## gaseous GaMe(NH2)2⁻, doublet, anion of: diamido(methyl)gallium
ωB97X-D3(BJ) results
remark: the ion is at best metastable
zero-point energy: 2.305 eV

## Si(100)-(2×1), with one H on each dimer atom, reaction Si-H* + Si2Cl6 → Si-Si(SiCl3)Cl2* + HCl, 1.18 nm² cell
optB88-vdW//r²SCAN+rVV10 results
remark: not checked against measurements
reaction energy from the separated reactants to the adsorbed products: 0.16 eV
ΔE_rxn (separated reactants → separated products): 0.19 eV
desorption energy of the gaseous by-product: 0.02 eV

## SiO2 on (11-20) 4H-SiC, Si atom (bonded to 1 F at 1.59 Å and 3 C at 1.81 to 1.89 Å; bonded to the added F; 0.8 Å into the 4H-SiC from the interface) at a Si dangling bond (backed by three C) with added F (charge 0; 0.2 Å into the 4H-SiC from the interface) in a stack
PBEsol ΔSCF on HSE06 geometries results
remark: atoms' shifts narrowly missed their lab check; one small model of the interface; the frozen core made Si's shifts 12% too large in test molecules
Si 2p core-level shift relative to the same atom in the defect-free structure: 0.78 eV
contribution of initial-state effects to the silicon 2p XPS shift compared with the same atom without the defect: 0.62 eV
final-state contribution to the Si 2p core-level shift relative to the same atom without the defect: 0.16 eV

## H⁺ release from C7H6N2 forming C7H5N2⁻ in aqueous medium, ligand, in any protonation state: benzimidazole
PBE0-D3(BJ)/SMD//B3LYP-D4 with 12 explicit outer waters results
remark: the method's mean absolute error on like measurements is 1.6 log units
pKa value at 25 °C: 11.1

## p(2×1)-O/Mo(110) (0.5 ML, threefold hollow), C atom (bonded to H, O and C, and to Mo of the surface) of intact adsorbed benzaldehyde, areal coverage of 0.89 per square nanometer
r²SCAN ΔSCF on r²SCAN+rVV10 geometries results
remark: not checked against measurements
core-level C 1s binding-energy shift (relative to C bonded to H, O and C in gaseous benzaldehyde, after adding the adsorbate-free surface's work function): -3.74 eV
initial-state part of the C 1s shift (relative to C bonded to H, O and C in gaseous benzaldehyde, after adding the adsorbate-free surface's work function): -0.34 eV
final-state (screening) part of the C 1s shift (relative to C bonded to H, O and C in gaseous benzaldehyde, after adding the adsorbate-free surface's work function): -3.40 eV

## SiMe4 adsorbed on fluorinated monoclinic ZrO2(-111), with 18.0 F per nm², coverage 0.75 × 10¹⁴ cm⁻², molecular state
r²SCAN+rVV10 results
remark: the surface is metastable, as it has a lower form
shortest H_ads–Zr_surf bond distance: 2.73 Å
largest change in Si-C bond length on adsorption: 0.014 Å

## hydroxylated α-cristobalite SiO2(101) with 4.9 single silanols per nm², reaction O-Zr(C5H5)(NMe2)2* → O-Zr(C5H5)(NMeCH2)* + HNMe2 (hydrogen transfer between ligands; following O-H* + ZrCp(NMe2)3 → O-Zr(C5H5)(NMe2)2* + HNMe2; the grafted Zr is bonded to one O of the surface), periodic surface cell, 1.63 nm²
r²SCAN+rVV10 results
TS distance between the H and N atoms that become bonded: 1.33 Å
TS distance between the Zr and C atoms that become bonded: 2.44 Å
TS bond length of the C–H bond that is cleaved: 1.50 Å
TS bond length of the Zr–N bond that is cleaved: 2.19 Å
lower bound on the size of the imaginary frequency along the reaction coordinate at the TS: 1420 1/cm

## glassy InGaZnO4, O atom (bonded to 1 In and 2 Ga at 1.82 to 2.09 Å), defect-free, melt-quenched sample 2
r2SCAN meta-GGA results
remark: such values missed their lab check; a learned potential made the glass
¹⁷O quadrupole coupling constant (C_Q): 4.93 MHz
asymmetry parameter η of the electric field gradient tensor: 0.38

## oxidation of the Ge–H bond in GeH3-H by H2O2 in aqueous solution, single-step oxidation in 1 M etchant, 3 extra water molecules treated explicitly
LC-ωPBE-D3(BJ)/SMD//B3LYP-D4 results
remark: this method missed its lab check; B3LYP-D4 and ωB97M-V disagree, so the saddle may be misplaced; ωB97M-V's barriers for Ge and SiGe are far above those from measured etch rates
effective activation Gibbs energy at 25 °C (maximum rise above the lowest preceding minimum, reactants included): 194.5 kJ mol⁻¹
per-bond log10 TST rate (rate in s⁻¹) for 1 M etchant at T = 25 °C: -21.3

## adsorbed NO on the (111) surface of iridium, cell cross-section 1.03 nm^2
rev-vdW-DF2 results
remark: lies above a mixture of thinner and denser layers in rev-vdW-DF2
eΦ at an adsorbate coverage of 12.6 per nm²: 5.90 eV
Bader net charge per adsorbed species (mean) at 12.6/nm²: -0.36 e
eΦ at an adsorbate coverage of 13.6 per nm²: 5.39 eV
Bader net charge per adsorbed species (mean) at 13.6/nm²: -0.30 e

## Se adatom on a freestanding 2H-WSe2 monolayer
dielectric-dependent range-separated hybrid r²SCAN results
favored charge state with the Fermi energy at the gap centre: 0.00 e
highest stable charge state: 0.00 e
smallest stable q (signed): -1 e

## Al–Cl bond cleavage in adsorbed Al(CH3CH(CH2)CH3)Cl to give adsorbed Al(CH3CH(CH2)CH3) and Cl on Al/Co-terminated CoAl(110)
harmonic transition-state theory on rev-vdW-DF2 results
remark: this method missed its lab check on barriers
log10 of the forward rate constant in s⁻¹ at 200 °C: 10.5
log10 of the forward rate constant in s⁻¹ at 300 °C: 10.8
log10 of the forward rate constant in s⁻¹ at 400 °C: 11.1
log10 of the reverse rate coefficient in s⁻¹ per surface site at 300 °C, for unit coverages of the reacting species: 9.1

## gas-phase dissociative electron attachment e⁻ + AlMe2(SiCl3) → AlMe2⁻ + SiCl3
r²SCAN-D4//ωB97X-D3(BJ) results
remark: not checked against measurements
thermodynamic threshold energy at 0 K: 2.21 eV

## clean (0001) facet of Ru, reaction MoO2Cl2 → MoO2Cl* + Cl* at a full inhibitor layer of butylphosphonic acid (bound by BuPO3H2 → PC4H10O3* + ½ H2; 5.7 per nm²), less one molecule per cell,, 1.57 nm² supercell, gas pressure 10 Pa
transition-state theory on rev-vdW-DF2//r²SCAN+rVV10 results
remark: not checked against measurements; from a constrained structure, not a true saddle; the product can fall back, so it assumes a further step that takes 1 s; the reference layer relaxed to a lower form; with estimated vibrations
log10(r_net / s⁻¹) per site at 250 °C, competing reactions neglected: -1.7
log10(r_net / s⁻¹) per site at 400 °C, competing reactions neglected: -1.4
log10(r_net / s⁻¹) per site at 550 °C, competing reactions neglected: -3.0

## surface-bound TaCl5 on silicon-terminated TaSi2(10-12)
r²SCAN+rVV10//rev-vdW-DF2 results
remark: the same calculation in rev-vdW-DF2 missed its lab check
E_ads (negative if bound): -1.86 eV
energy of formation from Ta(s), HCl(g) and H2(g): -6.02 eV

## adsorbed CH3CH2CH3 on Sc–Si-terminated ScSi(010) (lattice constants ordered c < a < b)
detailed balance with unit sticking on rev-vdW-DF2 results
remark: this method missed its lab check on binding energies; the program warned about an electronic state
log10 k_des(200 °C) in s⁻¹: 11.3
log10 k_des(300 °C) in s⁻¹: 12.1
log10 k_des(400 °C) in s⁻¹: 12.6

## gaseous CH3Si(CH2)CH3
ωB97M-V//ωB97X-D3(BJ) results
remark: not checked against measurements
adiabatic ionization energy: 7.63 eV

## amorphous Si3N4 with 4.3 NH2 and 4.3 NH per nm², FC6H4NH2 adsorbed, 1.16 nm² cell
transition-state theory on ωB97M-V//r²SCAN+rVV10 results
remark: not checked against measurements; one patch of a glass that a learned potential made; the reference surface relaxed to a lower form; the slab has a lower form
Arrhenius activation energy of molecular desorption at 250 °C: 0.80 eV
log10 of the rate constant for non-dissociative desorption in s⁻¹ at 150 °C: 8.0
log10 of the rate constant for non-dissociative desorption in s⁻¹ at 250 °C: 9.9
log10 of the rate constant for non-dissociative desorption in s⁻¹ at 350 °C: 11.1
log10 of the rate constant for non-dissociative desorption in s⁻¹ at 450 °C: 11.9

## monoclinic HfO2 (P21/c), F migration by the vacancy mechanism, path: the lowest for long-range travel within one plane, on O's site, paired with a vacancy of O, charge +3
DFT (PBEsol) results
remark: the pair may not be bound; a rival form or path lies close; not checked against measurements
lowest principal value of the elastic dipole difference, saddle point minus orientation-averaged ground state (positive = expansive): -8.5 eV
intermediate principal value of the saddle-point elastic dipole tensor relative to the orientation-averaged ground state (positive = expansive): -1.7 eV
highest principal value of the activation elastic dipole tensor (saddle point minus orientation-averaged ground state, positive for expansion): 1.8 eV

## antipolar orthorhombic Pbca HfO2 with a carbon cation fraction of 12.5%, σ = 0, single SQS configuration, Hf28C4O64
HSE06 on r²SCAN+rVV10 geometries results
remark: not checked against measurements
calculated band gap (counting any defect levels): 5.1 eV

## single gas-phase pair of neutral C and As atoms, lowest-energy state found, with respect to the isolated atoms
scalar-relativistic Hartree-Fock results
remark: not checked against measurements
interatomic potential energy U(r) at r = 1.5 Å: -0.763 eV

## amorphous InGaZnO_x (In/Ga/Zn molar ratio 4/2/3), Zn atom (bonded to 4 O; 3.52 Å from the defect) at an O vacancy holding two H (charge +2; as one H on metal and a hydroxyl; the missing O was bonded to 1 In, 1 Ga and 2 Zn; nearest metals Ga at 1.8 Å, Zn at 2.1 Å, In at 2.5 Å, Zn at 2.9 Å and Zn at 3.5 Å)
r2SCAN meta-GGA results
remark: such values missed their lab check; a learned potential made the glass
C_Q(⁶⁷Zn): 4.4 MHz
asymmetry parameter η of the electric field gradient tensor: 0.89

## gas-phase reaction WI3 → WI2 + I
RPBE//PBE0-D3(BJ) results
remark: not checked against measurements
ΔHr(T = 298 K): 274.1 kJ mol⁻¹

## GaP (gallium phosphide), P_i, minimum-energy configuration at every charge state
DD-r²SCAN results
remark: not checked against measurements
transition level ε(0/+) measured from the VBM: 1.16 eV
pressure coefficient of the (+1/0) transition level relative to the valence band maximum: -9 meV/GPa
pressure coefficient of the (+1/0) transition level relative to the conduction band, as depth below the CBM: -9 meV/GPa

## organosilicate glass (SiCOH) with 25% of the bridging O atoms replaced by CH2 (Si32C16O48H32 supercell), one CH4 molecule
transition-state theory on r²SCAN+rVV10 results
remark: not checked against measurements; the glass is a bond-switching model; uncertain by an order of magnitude or more; a real film may be far more permeable; in some cells one of the path's saddles is unconfirmed, so the barrier may be too low
5-cell median of log₁₀ permeability at 25 °C in the dilute limit, with permeability in mol·m/(m²·s·Pa): -30.1
5-cell median of log₁₀ permeability at 200 °C in the dilute limit, with permeability in mol·m/(m²·s·Pa): -24.4
5-cell median of log₁₀ permeability at 400 °C in the dilute limit, with permeability in mol·m/(m²·s·Pa): -21.4

## 4H-silicon carbide (P63mc, No. 186), F_C, 4H polytype, charge +2, spin 1/2, on the quasi-cubic site of C, about Cs symmetry, nucleus: Si with 4 C at 1.87 to 1.89 Å, 3.08 Å from the atom with the most spin
PBEsol on HSE06 geometries results
remark: this charge is never the stable one
net spin within the atom's Voronoi cell: 0.010 electrons

## the gas-phase dissociative ionization e⁻ + TaO(OMe) → TaO⁺ + OCH3 + 2 e⁻
PBE0-D3(BJ)//ωB97X-D3(BJ) results
remark: not checked against measurements
thermodynamic threshold energy at 0 K: 12.37 eV

## interstitial H in amorphous In-Ga-Zn oxide (In:Ga:Zn = 2:1:3), mean over O sites bonded to 3 In + 1 Ga
r2SCAN meta-GGA results
remark: a learned potential made the glass; not checked against measurements
energy offset from the mean O site, q = +1: 0.02 eV

## rutile-type TiO2 with 1 Al and 1 Ta substituted on the Ti sublattice per 8-formula-unit cell, most stable configuration found, pseudomorphic (110) film on RuO2, Cm symmetry, parent rutile axes a ≤ b, monodomain, 0 K, fixed strain
r²SCAN+rVV10 with its own Born charges and ε∞ results
remark: this method missed its lab check; for one orientation of the dopants; the cell is polar, so this may be a frozen ferroelectric's response; undoped rutile TiO2 comes out much too soft
static relative permittivity along the a axis: 88.8
static relative permittivity along the b axis: 88.8
static relative permittivity along the c axis: 143

## gas-phase reaction SeH(NH2) → Se + NH3
transition-state theory on PBE0-D3(BJ) results
remark: not checked against measurements; the products need a change of spin
log10(k∞/s⁻¹) at 200 °C: -3.7
log10(k∞/s⁻¹) at 300 °C: -0.8
log10(k∞/s⁻¹) at 400 °C: 1.3

## H-covered Si(001)-2×1, reaction SiCl2(g) + H* → SiHCl2* (insertion in a surface bond) at a surface Ge atom next to Ge, 2.36 nm² cell
r²SCAN+rVV10 results
TS distance between the Si and Ge atoms that become bonded: 2.44 Å
TS distance between the Si and H atoms that become bonded: 1.64 Å
TS bond length of the Ge–H bond that is cleaved: 1.98 Å
lower bound on the size of the imaginary frequency along the reaction coordinate at the TS: 421 1/cm

## the reaction MoO(NH)(OH)Cl2* → Mo(NH)(OH)Cl2* + O* on Mo/N-terminated β-Mo2N(001)
harmonic transition-state theory on RPBE//rev-vdW-DF2 results
remark: the program warned about an electronic state
log10 of the reverse rate coefficient in s⁻¹ per surface site at 300 °C, for unit coverages of the reacting species: 2.7